{"formula": "Mn2As", "sg": "P4/nmm", "xc": "r²SCAN", "formation energy per atom [eV atom⁻¹]": -0.36}
{"formula": "defect chalcopyrite CdAl2Te4", "sg": "I-4", "xc": "NEVPT2", "Co(II) ⁴T1(F) d–d band energy [eV]": 0.7, "energy of the ⁴T_1(⁴P) absorption band of Co²⁺ [eV]": 2.29}
{"formula": "LiCu2P2", "sg": "I4/mmm", "xc": "r²SCAN", "bulk modulus B [GPa]": 100}
{"formula": "Zr5Hg3", "sg": "P4/mmm", "case": "(110) face", "xc": "r²SCAN", "work function φ [eV]": 3.79}